Calculated properties

At the PET-OMat-S (machine-learned potential) level, layered hexagonal MoMgN₂ (at p = 8 GPa) shows a direction-averaged lattice contribution to the thermal conductivity at 300 K of 65.08 W/m-K, a κ_ph(300 K) perpendicular to the c axis of 81.21 W/m-K, a c-axis lattice thermal conductivity at 300 K of 32.83 W/m-K and a directionally averaged lattice thermal conductivity at 300 K without isotope scattering of 82.38 W/m-K. At the PET-OMat-S+D3(BJ) (machine-learned potential) level, AlBP₂ (space group P4̄m2, No. 115) shows a direction-averaged lattice contribution to the thermal conductivity at 300 K of 99.34 W/m-K, a κ_ph(300 K) perpendicular to the c axis of 104.9 W/m-K, a c-axis lattice thermal conductivity at 300 K of 88.20 W/m-K and a directionally averaged lattice thermal conductivity at 300 K without isotope scattering of 100.8 W/m-K. At the PET-MAD-S 1.6+D3(BJ) (machine-learned potential) level, cubic Ca₃PCl₃ ((001) biaxial strain, ε = +1.5%) shows a direction-averaged lattice contribution to the thermal conductivity at 300 K of 4.100 W/m-K, a κ_ph(300 K) perpendicular to the c axis of 3.848 W/m-K, a c-axis lattice thermal conductivity at 300 K of 4.605 W/m-K and a directionally averaged lattice thermal conductivity at 300 K without isotope scattering of 4.160 W/m-K. According to PET-MAD-S 1.6 (machine-learned potential), CaBe2P2 (space group P-3m1) has a direction-averaged lattice contribution to the thermal conductivity at 300 K of 23.22 W/m-K, a κ_ph(300 K) perpendicular to the c axis of 25.85 W/m-K, a c-axis lattice thermal conductivity at 300 K of 17.96 W/m-K and a directionally averaged lattice thermal conductivity at 300 K without isotope scattering of 23.98 W/m-K.